First-principles data

ScAlN₂ in No. 12 | DFT-PBEsol | highest zone-center phonon frequency of the computed cell: 710.8 cm⁻¹
GaAl₄As₅ in No. 160, germanium dopant on an arsenic site (Ge_As) (site 2 of 5), site fraction 1/15 | DFT-PBEsol | unit-cell edge length a: 4.022 angstrom | c-axis length: 49.39 angstrom | ⟨d⟩ from the doped site to its 4 NNs: 2.458 angstrom | atomic volume change ΔΩ/Ω0: 0.362 %